DFT results

compound & case & theory & remark & transition level above valence band of amorphous InGaZnO4 (+1/0) [eV] \\
\hline
an O vacancy with added 2 F near the interface of amorphous Al2O3 on amorphous InGaZnO4 & 0.2 Å into the amorphous InGaZnO4 from interface 1 & r²SCAN & one site in one model; a metastable level in HSE06; the same calculation in HSE06 missed its lab check & 0.12 \\
an O vacancy near the interface of amorphous SiO2 on amorphous InGaZnO4 (model 2) & 2.1 Å into the amorphous InGaZnO4 from interface 2 & TASK & one site in one model; a metastable level in HSE06; the glass itself may hold the carrier; the same calculation in HSE06 missed its lab check & 1.66 \\